compound  space group  case  functional  remark  result
CuSeS  P2_13  -  r²SCAN  -  optical transmission window width above the lowest-energy plasmon 0.00 eV; hyperbolic bandwidth 0.00 eV; minimum ħω_p over polarizations 3.96 eV; −ε′/ε″ (633 nm) 0.00
TiPN3  Pmc21  -  r²SCAN  -  highest piezoelectric coupling k² for thickness-longitudinal vibration 4.7 %; maximum longitudinal piezoelectric strain coefficient 10.1 pC/N; maximum longitudinal piezoelectric constant e_33 1.91 C m⁻²; maximum e31,f 1.17 C m⁻²; maximum longitudinal piezoelectric voltage coefficient 39.3 mV m/N; maximum energy harvesting figure of merit e31,f²/ε 5.0 GPa
LaCd2  P6/mmm  -  PBEsol with the coupling to phonons  -  Sommerfeld coefficient 8.92 mJ/(mol K²)
CaNiSi3  I4mm  -  GGA-PBEsol  -  phonon contribution to the resistivity at T = 300 K along the best-conducting axis 14.65 micro-ohm cm; resistivity anisotropy ρ_max/ρ_min 1.71; Ziman resistivity ρ_e-ph at T = 77 K 1.80 micro-ohm cm; phonon-limited temperature coefficient of resistivity α (300 K) 0.396 % per K; Drude relaxation time at 300 K 12.1 fs; ħω_p (PBEsol) 4.88 eV
2H-lead diiodide  -  -  DD-RSH-CAM with spin-orbit coupling  -  computed E_g^dir − E_g (DD-RSH-CAM) 0.00 eV
V2ZnC  R-3m  -  GGA-PBEsol  -  phonon contribution to the resistivity at T = 300 K along the best-conducting axis 30.62 micro-ohm cm; resistivity anisotropy ρ_max/ρ_min 1.30; Ziman resistivity ρ_e-ph at T = 77 K 3.31 micro-ohm cm; phonon-limited temperature coefficient of resistivity α (300 K) 0.42 % per K; Drude relaxation time at 300 K 14.7 fs; ħω_p (PBEsol) 3.04 eV
ordered Mg0.5Hg0.5O  R-3m  -  r2SCANh  -  enthalpy of formation -1.7 eV/atom
WH (tungsten monohydride)  P6_3/mmc  -  GGA-PBEsol  -  coherence length ξ of the defect-free superconductor 1007 nm; λ⟨ω²⟩ 827 meV²; defect-free London length λ_L 46 nm; logarithmic average phonon frequency ω_log 22.0 meV
3R-tungsten disulphide  R3m  -  r2SCAN+D4  -  magnetization M 0.0 μ_B/atom
CuBe2B  Fm-3m  -  r²SCAN  -  computed band gap E_g 0.0 eV
zinc metasilicate ilmenite  -  -  r²SCAN  -  G-modulus 77 GPa; Young's modulus of elasticity 206 GPa
CaYAgS3  R3m  -  HSE  -  computed smallest direct band-gap energy E_g,dir 2.19 eV
Sr2Zn3  Cmcm  wavelength: 555, thickness: 10  PBEsol, for the best-conducting or the mean polarisation  -  first plasmon energy E_p (best-conducting or mean polarisation) 9.75 eV
CaBeSi  P6_3/mmc  -  r2SCAN+rVV10  -  volume 19 A^3/atom
In2UO6  P-31m  -  r²SCAN  -  density ρ 7.93 g cm⁻³; cohesion energy 5.46 eV/atom
Y3MgN  Pm-3m  -  linear response in PBEsol  -  electron-phonon coupling constant λ 0.33
ScMgIrPt  F-43m  -  phonons alone in r2SCAN, at 300 K  -  electron λ_mfp (300 K, r2SCAN) 36.3 nm
NiSnTe  F-43m  -  GGA-PBEsol  -  magnetization M 0.0 μ_B/atom
VO(AsO4) (vanadyl arsenate)  P4/n  temperature: 300  Boltzmann equation in PET-MAD, on a structure that the potential relaxed and DFT didn't  -  κ_C/(κ_P + κ_C) at 300 K (phonon BTE, ML potential) 4 %; relative contribution of four-phonon processes to the scattering of heat-carrying modes at 300 K, from the Boltzmann transport equation with a machine-learned potential 10 %; Λ_50 at 300 K (phonon BTE, MLIP) 17.6 nm
NbMnGe  Pnma  -  r²SCAN  the magnetic order is undecided  largest local moment 2.79 μB; magnetisation μ_0M 0.60 T; abs(P(E_F)) 11 %; energy by which FM order is favored over the best competing order 1 meV per magnetic atom
Ca4YO4N  I4/mmm  -  HSE  -  computed band gap E_g 2.0 eV
CsNaPdP2  Cmcm  -  r2SCAN+rVV10  -  enthalpy of formation -0.6 eV/atom
YCuS2  P3m1  -  DD-r2SCANH with spin-orbit coupling  -  energy by which the lowest direct gap exceeds the band gap with the DD-r2SCANH functional 0.71 eV
SrRh2B2  Fddd  -  r2SCAN, from the optical spectrum  -  ω_p,intra 2.37 eV
SrAl4  I4/mmm  -  r2SCAN, from the optical spectrum  -  ω_p,intra 4.39 eV
KCu4S3  P4/mmm  -  r²SCAN  -  magnetization M 0.0 μ_B/atom
LiBa2Cd  Fm-3m  -  DFT-LDA  -  volume 35 A^3/atom
Cs2PoO3  P21/c  -  r²SCAN  -  magnetization M 0.0 μ_B/atom
LuPt  Cmcm  -  GGA-PBEsol  -  magnetization M 0.0 μ_B/atom
ThGe  Fm-3m  -  r²SCAN  -  energy relative to competing phases -153 meV/atom; DOS at the Fermi level 0.24 per eV per atom
PtGaSi  F-43m  -  r²SCAN  -  density ρ 9.74 g cm⁻³; energy relative to competing phases 26 meV/atom; cohesion energy 4.94 eV/atom; DOS at the Fermi level 0.34 per eV per atom
vacancy-ordered double perovskite Rb2PtBr6  Fm-3m  -  HSE  -  computed smallest direct band-gap energy E_g,dir 2.11 eV